Calculated properties

| crystal | symmetry | case | theory | result |
|---|---|---|---|---|
| Sr2Ir2GaSn | P4mm | - | DFT (PBEsol) | ρ_0λ within the basal plane 20.96 10⁻¹⁶ Ω m²; c-axis resistivity–mean free path product 24.92 10⁻¹⁶ Ω m²; Poisson's ratio (Voigt–Reuss–Hill average) 0.234; longitudinal sound speed in the polycrystalline material 3.395 km s⁻¹; transverse wave speed c_T in a polycrystalline solid 1.999 km s⁻¹; Debye characteristic temperature from elastic data 228.5 K |
| PtPd | P6_3/mmc | - | DFT (PBEsol) | ρ_0λ within the basal plane 4.236 10⁻¹⁶ Ω m²; c-axis resistivity–mean free path product 6.524 10⁻¹⁶ Ω m² |
| Y2InP | R-3m | - | DFT (r2SCAN) | ρ_0λ within the basal plane 17.87 10⁻¹⁶ Ω m²; c-axis resistivity–mean free path product 25.22 10⁻¹⁶ Ω m² |
| LaScS2 | P4/mmm | - | DFT (r2SCAN) | ρ_0λ within the basal plane 10.79 10⁻¹⁶ Ω m²; c-axis resistivity–mean free path product 10.17 10⁻¹⁶ Ω m² |
| CaLaS2 | P4/mmm | - | DFT (r2SCAN) | ρ_0λ within the basal plane 18.48 10⁻¹⁶ Ω m²; c-axis resistivity–mean free path product 21.62 10⁻¹⁶ Ω m² |
| MoGa2Al | I4/mmm | - | DFT (PBEsol) | ρ_0λ within the basal plane 12.10 10⁻¹⁶ Ω m²; c-axis resistivity–mean free path product 7.821 10⁻¹⁶ Ω m² |
| MgTiGa2 | P4/mmm | keeping the MgZrGa2 lattice | DFT (r2SCAN) | ρ_0λ within the basal plane 16.38 10⁻¹⁶ Ω m²; c-axis resistivity–mean free path product 14.51 10⁻¹⁶ Ω m² |
| BaAuGe | P-6m2 | - | DFT (LDA) | ρ_0λ within the basal plane 12.16 10⁻¹⁶ Ω m²; c-axis resistivity–mean free path product 36.69 10⁻¹⁶ Ω m² |
| MoSi2C3 | P3m1 | - | DFT (PBEsol) | ρ_0λ within the basal plane 20.58 10⁻¹⁶ Ω m²; c-axis resistivity–mean free path product 99.68 10⁻¹⁶ Ω m²; Poisson's ratio (Voigt–Reuss–Hill average) 0.265; longitudinal sound speed in the polycrystalline material 9.129 km s⁻¹; transverse wave speed c_T in a polycrystalline solid 5.163 km s⁻¹; Debye characteristic temperature from elastic data 766.6 K |
| Be5Ti | P6/mmm | - | optPBE-vdW | ρ_0λ within the basal plane 15.94 10⁻¹⁶ Ω m²; c-axis resistivity–mean free path product 22.03 10⁻¹⁶ Ω m²; Poisson's ratio (Voigt–Reuss–Hill average) 0.118; longitudinal sound speed in the polycrystalline material 10.41 km s⁻¹; transverse wave speed c_T in a polycrystalline solid 6.852 km s⁻¹; Debye characteristic temperature from elastic data 1054 K |
| ZrTaNb | P3m1 | - | DFT (r2SCAN) | ρ_0λ within the basal plane 10.11 10⁻¹⁶ Ω m²; c-axis resistivity–mean free path product 6.058 10⁻¹⁶ Ω m² |
| AlLaZnIn2 | I4mm | - | DFT (PBEsol) | ρ_0λ within the basal plane 25.27 10⁻¹⁶ Ω m²; c-axis resistivity–mean free path product 41.46 10⁻¹⁶ Ω m²; Poisson's ratio (Voigt–Reuss–Hill average) 0.280; longitudinal sound speed in the polycrystalline material 4.111 km s⁻¹; transverse wave speed c_T in a polycrystalline solid 2.274 km s⁻¹; Debye characteristic temperature from elastic data 266.8 K |